First-principles data

formula; space group; theory; remark; electron effective mass [electron masses]
ordered Na0.25Li0.75NbO3; R3, rhombohedral; DFT (PBEsol); doubtful; 1.20
O4 Si1 Ti1; Pmc21, orthorhombic; DFT-LDA; doubtful; 2.19
In1 N5 Sc3 Y1; Imm2, orthorhombic; DFT (PBEsol); -; 0.29
PbPTe3; R-3; DFT-LDA; -; 0.29